Calculated properties

Calculations on BaIrAl4 (#51) with DFT (r2SCAN) yield an elastic modulus c44 of 44.7 GPa, an elastic modulus c55 of 27.8 GPa and an elastic modulus c66 of 70.2 GPa.

Calculations on SrBi6V4O20 (#2) with DFT (r2SCAN) yield an elastic modulus c24 of 4.4 GPa, an elastic modulus c25 of 3.9 GPa, an elastic modulus c26 of -0.7 GPa, an elastic modulus c34 of 5.8 GPa, an elastic modulus c35 of -5.1 GPa and an elastic modulus c36 of 8.2 GPa.

With r2SCAN+rVV10, we obtain for Ba2GaGeN (#11) an elastic modulus c44 of 28.8 GPa, an elastic modulus c55 of 25.4 GPa, an elastic modulus c66 of 18.8 GPa, an elastic modulus c15 of 1.5 GPa, an elastic modulus c25 of 0.7 GPa and an elastic modulus c35 of 9.3 GPa.

Calculations on AgNiSe3 (#12) with DFT (r2SCAN) yield an elastic modulus c46 of 6.1 GPa.

With DFT (r2SCAN), we obtain for Mg2NiRuGe2 (#72) an elastic modulus c11 of 196 GPa, an elastic modulus c12 of 73.3 GPa, an elastic modulus c13 of 46.6 GPa, an elastic modulus c22 of 162 GPa, an elastic modulus c23 of 79.9 GPa and an elastic modulus c33 of 156 GPa.

With DFT (r2SCAN), we obtain for YbPdSn2 (#63) an elastic modulus c11 of 135 GPa, an elastic modulus c12 of 46.3 GPa, an elastic modulus c13 of 76.5 GPa, an elastic modulus c22 of 106 GPa, an elastic modulus c23 of 46.9 GPa and an elastic modulus c33 of 103 GPa.

With DFT (r2SCAN), we obtain for Y2FeCoSi2 (#115) an elastic modulus c11 of 195 GPa, an elastic modulus c12 of 27.1 GPa, an elastic modulus c13 of 62.0 GPa, an elastic modulus c33 of 133 GPa, an elastic modulus c44 of 61.2 GPa and an elastic modulus c66 of 103 GPa.

With DFT (r2SCAN), we obtain for Lu2Te4O11 (#15) an elastic modulus c44 of 43.7 GPa, an elastic modulus c55 of 54.1 GPa, an elastic modulus c66 of 54.3 GPa, an elastic modulus c15 of -18.6 GPa, an elastic modulus c25 of -10.0 GPa and an elastic modulus c35 of -25.9 GPa.

With r2SCAN+rVV10, we obtain for C10H18O4 (#2) an elastic modulus c44 of 9.2 GPa, an elastic modulus c55 of 5.6 GPa, an elastic modulus c66 of 10.7 GPa, an elastic modulus c14 of 0.4 GPa, an elastic modulus c15 of 0.3 GPa and an elastic modulus c16 of -1.0 GPa.

With DFT (r2SCAN), we obtain for SrCa2F7 (Cm) an elastic modulus c11 of 129 GPa, an elastic modulus c12 of 71.5 GPa, an elastic modulus c13 of 45.2 GPa, an elastic modulus c22 of 128 GPa, an elastic modulus c23 of 57.6 GPa and an elastic modulus c33 of 118 GPa.

With r2SCAN+U, we obtain for Ag2NiMnO4 (#10) an elastic modulus c11 of 227 GPa, an elastic modulus c12 of 78.7 GPa, an elastic modulus c13 of 97.7 GPa, an elastic modulus c22 of 244 GPa, an elastic modulus c23 of 93.6 GPa and an elastic modulus c33 of 423 GPa.

With r2SCAN+rVV10, we obtain for C12H11N3OS (#2) an elastic modulus c11 of 19.2 GPa, an elastic modulus c12 of 4.7 GPa, an elastic modulus c13 of 10.3 GPa, an elastic modulus c22 of 44.6 GPa, an elastic modulus c23 of 6.7 GPa and an elastic modulus c33 of 30.8 GPa.

Calculations on C5H3CuIN3S (#14) with r2SCAN+rVV10 yield an elastic modulus c46 of -5.2 GPa.

Calculations on Y2Ag2Te3S (Cm) with r2SCAN+rVV10 yield an elastic modulus c44 of 29.2 GPa, an elastic modulus c55 of 25.7 GPa, an elastic modulus c66 of 19.7 GPa, an elastic modulus c15 of -0.7 GPa, an elastic modulus c25 of -0.6 GPa and an elastic modulus c35 of -0.8 GPa.

With DFT (r2SCAN), we obtain for Mg3Rh3Zn (#65) an elastic modulus c11 of 162 GPa, an elastic modulus c12 of 64.4 GPa, an elastic modulus c13 of 77.7 GPa, an elastic modulus c22 of 164 GPa, an elastic modulus c23 of 59.0 GPa and an elastic modulus c33 of 181 GPa.

With r2SCAN+rVV10, we obtain for TlRe3S4Cl2 (P-1) an elastic modulus c24 of 1.2 GPa, an elastic modulus c25 of 0.4 GPa, an elastic modulus c26 of 1.6 GPa, an elastic modulus c34 of 1.6 GPa, an elastic modulus c35 of 2.1 GPa and an elastic modulus c36 of 4.0 GPa.

Calculations on DyPdGa (#62) with DFT (r2SCAN) yield an elastic modulus c44 of 44.7 GPa, an elastic modulus c55 of 11.5 GPa and an elastic modulus c66 of 20.7 GPa.

Calculations on Ca3Cu6Si2 (Im-3m) with DFT (r2SCAN) yield an elastic modulus c11 of 136 GPa, an elastic modulus c12 of 53.6 GPa and an elastic modulus c44 of 49.6 GPa.

Calculations on La3Ag4Ga4 (Immm) with DFT (r2SCAN) yield an elastic modulus c44 of 33.4 GPa, an elastic modulus c55 of 29.3 GPa and an elastic modulus c66 of 27.7 GPa.

With DFT (r2SCAN), we obtain for Co3Ni7 (Amm2) an elastic modulus c44 of 161 GPa, an elastic modulus c55 of 158 GPa and an elastic modulus c66 of 138 GPa.

Calculations on HfBi2 (#58) with r2SCAN+rVV10 yield an elastic modulus c44 of 52.6 GPa, an elastic modulus c55 of 51.1 GPa and an elastic modulus c66 of 45.7 GPa.

Calculations on Sc8RuAg2 (#12) with DFT (r2SCAN) yield an elastic modulus c11 of 122 GPa, an elastic modulus c12 of 50.5 GPa, an elastic modulus c13 of 59.7 GPa, an elastic modulus c22 of 130 GPa, an elastic modulus c23 of 52.7 GPa and an elastic modulus c33 of 126 GPa.

Calculations on Zn2NiAsO6 (C2/c) with r2SCAN+U yield an elastic modulus c11 of 252 GPa, an elastic modulus c12 of 118 GPa, an elastic modulus c13 of 107 GPa, an elastic modulus c22 of 333 GPa, an elastic modulus c23 of 125 GPa and an elastic modulus c33 of 310 GPa.

With DFT (r2SCAN), we obtain for NbO2F (niobium dioxyfluoride) (#9) an elastic modulus c44 of 55.4 GPa, an elastic modulus c55 of 37.3 GPa, an elastic modulus c66 of 69.1 GPa, an elastic modulus c15 of 14.4 GPa, an elastic modulus c25 of -17.5 GPa and an elastic modulus c35 of -5.7 GPa.

With DFT (r2SCAN), we obtain for V2PdC (#194) an elastic modulus c11 of 382 GPa, an elastic modulus c12 of 148 GPa, an elastic modulus c13 of 137 GPa, an elastic modulus c33 of 398 GPa and an elastic modulus c44 of 73.6 GPa.

With DFT (r2SCAN), we obtain for Pd4Al (P213) an elastic modulus c11 of 221 GPa, an elastic modulus c12 of 154 GPa and an elastic modulus c44 of 54.5 GPa.

With DFT (r2SCAN), we obtain for NaHF2 (sodium bifluoride) (#58) an elastic modulus c11 of 64.1 GPa, an elastic modulus c12 of 31.9 GPa, an elastic modulus c13 of 27.4 GPa, an elastic modulus c22 of 67.1 GPa, an elastic modulus c23 of 18.5 GPa and an elastic modulus c33 of 50.9 GPa.

With DFT (r2SCAN), we obtain for VCo2Zn (#225) an elastic modulus c11 of 282 GPa, an elastic modulus c12 of 140 GPa and an elastic modulus c44 of 142 GPa.

Calculations on Sr2Cu3 (#63) with DFT (r2SCAN) yield an elastic modulus c44 of 21.6 GPa, an elastic modulus c55 of 23.1 GPa and an elastic modulus c66 of 23.1 GPa.

Calculations on BaB2S3O13 (#62) with DFT (r2SCAN) yield an elastic modulus c44 of 12.0 GPa, an elastic modulus c55 of 36.2 GPa and an elastic modulus c66 of 13.0 GPa.

With DFT (r2SCAN), we obtain for Nb2AuN (Cmcm) an elastic modulus c44 of 81.8 GPa, an elastic modulus c55 of 76.9 GPa and an elastic modulus c66 of 44.8 GPa.

Calculations on LaNi3CuAl (#10) with DFT (r2SCAN) yield an elastic modulus c11 of 188 GPa, an elastic modulus c12 of 97.6 GPa, an elastic modulus c13 of 85.0 GPa, an elastic modulus c22 of 214 GPa, an elastic modulus c23 of 89.4 GPa and an elastic modulus c33 of 174 GPa.